First-principles data

| Crystal | Case | Functional | Result |
|---|---|---|---|
| gaseous tris(acetylacetonato)indium (In(acac)3) | In atom (bonded to 6 O), isolated molecule | r2SCAN+rVV10 | interatomic distance between bonded In and O atoms 2.14 Å |
| fluorinated bixbyite In₂O₃(111) surface (3.4 bridging F/nm²) | surface In atom (bonded to 3 O and 3 F; 1.5 Å below the surface's top heavy atom) | r2SCAN+rVV10 | interatomic distance between bonded In and O atoms 2.11 Å; shortest In–F bond length 2.21 Å; largest bonded In–F distance 2.22 Å |